Simulation summary

formula; symmetry; system; method; remark; result
BaCaFeO6Sr; F-43m; K atom occupying a Ca lattice site, substituted fraction x = 1/4; r²SCAN; -; "electron spin polarization in an energy window around EF -49.99 %; maximum local spin moment 2.467 μ_B"
Ba2IrO4; I4/mmm; (100) surface, 4.0 Å film; LDA; doubtful: it includes the strain energy of another functional's geometry; E_surf 1.1 J m⁻²
AlAsGaSb; Pmc2_1; (010) surface, 21.6 Å thick layer; r²SCAN; -; computed bandgap 0.5 eV
GaMnNiPd; I-4m2; -; r²SCAN; -; "lattice parameter a 3.924 angstrom; lattice parameter c 6.925 angstrom; density ρ 9.026 g/cm³; mean NN distance 2.617 angstrom; smallest interatomic separation 2.617 angstrom"